hexagonal Al4Co2Sc3 in P-6, hexagonal, Zn(Al) (8-fold site), 1/12 substitution by r²SCAN+rVV10 -> DOS within ~0.4 eV of EF 0.535 states/eV per atom, spin polarization ratio near the Fermi energy -7.89 %, cell spin magnetic moment 1.628 μB, largest atomic spin magnetic moment 0.758 μB
rhombohedral V2NbC2 in R-3m, rhombohedral, neutral v(V), calculated in a cell of 35 atoms by DFT-HSE06 -> DOS within ~0.4 eV of EF 0.346 states/eV per atom
monoclinic ordered HfS0.5Te1.5 in C2/m, monoclinic, neutral V(Hf) (8-fold site), calculated in a cell of 36 atoms by HSE06+D3(BJ) -> DOS within ~0.4 eV of EF 0.212 states/eV per atom
cubic Pt12W in Im-3, cubic by WC -> DOS within ~0.4 eV of EF 1.105 states/eV per atom